DFT-r2SCAN run on Ta3Co5 [Cmmm] finished: atomic volume = 12.9 A^3/atom
DFT-PBEsol run on triclinic Au3InO6 [P-1, no. 2] (remark: doubtful: it relaxed to a cell whose proportions differ from the given one's by over 8%) finished: orientationally averaged effective hole mass (harmonic average) = 1.452 mₑ, polycrystalline shear modulus in the Voigt-Reuss-Hill approximation = 30.42 GPa, Hill-averaged Young's modulus = 83.58 GPa, ν (Hill average) = 0.374, longitudinal acoustic velocity (polycrystalline average) = 3.914 km s⁻¹
DFT-PBEsol run on orthorhombic B4Mn2W [Immm, no. 71], +4.5% biaxial strain in the (010) plane finished: N(E) within ~0.2 eV of EF = 0.373 states/eV per atom, spin polarization near the Fermi level = -22.02 %, largest single-site spin moment (m_max) = 1.785 μ_B, E_strained − E_unstrained = 61.47 meV atom⁻¹, mean biaxial stress (tension positive) = 24.68 GPa
DFT (LDA) run on InNbP2O8 [C2/m] finished: calculated band gap Eg = 2.27 eV
DFT-HSE06 run on PbMoF6 [P312], +3% uniaxial strain along [0001], other dimensions held finished: total magnetic moment per atom = 0.25 μB/atom
vdW-DF-cx run on trigonal Mo4NiRu [P3m1, no. 156], at 10 GPa finished: N(E) within ~0.2 eV of EF = 0.943 states/eV per atom
TPSS run on SnHfWS6 [P3m1] (remark: doubtful: it includes the strain energy of another functional's geometry) finished: ΔHf = -0.76 eV per atom
DFT-r2SCAN run on cubic FeRuSnZr [P-43m, no. 215] finished: theoretical density = 9.620 g/cm3, mean NN distance = 2.717 Å, length of lattice vector a = 6.327 Å
MACE-MPA-0 (machine-learned potential) run on BaPd2Te4 [P21/m] (remark: without LO-TO splitting) finished: top zone-centre optical mode = 196 cm⁻¹
DFT-r2SCAN run on Ba2RhZnSe6 [Fm-3m] finished: theoretical density = 5.934 g/cm3, mean NN distance = 2.714 Å, length of lattice vector a = 10.09 Å, mean distance d_avg of the 6 nearest atoms from the Rh site = 2.494 Å
r2SCAN+rVV10 run on Ti2PdNiSi4 [Pm], -1.2% uniaxial strain along [010] finished: atomic volume = 13.5 A^3/atom
DFT-r2SCAN run on monoclinic Ge2SnTe4 [C2/m, no. 12], -1.6% biaxial strain in the (001) plane finished: N(E) within ~0.2 eV of EF = 0.370 states/eV per atom, E_strained − E_unstrained = 3.450 meV atom⁻¹, mean biaxial stress (tension positive) = -1.101 GPa
DFT-PBEsol run on triclinic AgCu2O4 [P-1, no. 2], P-1 order with 67% unlike pairs finished: calculated band gap Eg = 0.00 eV
DFT-PBEsol run on rhombohedral Cd6HgS7 [R3m, no. 160] finished: atomic volume = 24.9 A^3/atom
HSE12s run on monoclinic barium carbide (BaC2) [C2/c, no. 15] finished: calculated band gap Eg = 3.36 eV
DFT-r2SCAN run on trigonal HgMgSeTe [P3m1, no. 156] finished: theoretical density = 5.716 g/cm3, mean NN distance = 2.710 Å, length of lattice vector a = 4.460 Å, unit cell dimension c = 14.55 Å, mean distance d_avg of the 4 nearest atoms from the Mg site = 2.731 Å